Calculated properties

With WC, we obtain for Ba2ZrCrO6 (I4/mmm) a density of states within about 0.4 eV of the Fermi level of 0.313 states/eV per atom, a spin polarisation near the Fermi level of 99.98 % and a largest spin moment on one atom of 1.906 μB.

With HSE06 hybrid DFT, we obtain for a neutral Au vacancy in TiPtAuCu (I-4m2) (32-atom cell, from the pure elements) (remark: doubtful: it includes the strain energy of another functional's geometry) a formation energy of 1.7 eV.

With r²SCAN+D3(BJ), we obtain for the neutral Ga_Se defect (site 3 of 3) in hexagonal Ga4Se3S (P-6m2, No. 187) (48-site supercell) a mean outward shift of the defect site's first shell of neighbours of 0.105 Å and a largest shift of a host atom of 0.172 Å.

Calculations on a neutral In vacancy (4-fold site) in In2GaAlO6 (P1) (30-atom cell) with r²SCAN+D3(BJ) (remark: doubtful: the moment doesn't fit the electron count, so bands are partly filled on this k-mesh) yield a net spin moment of the cell of 2.109 μB and a largest spin moment on one atom of 0.697 μB.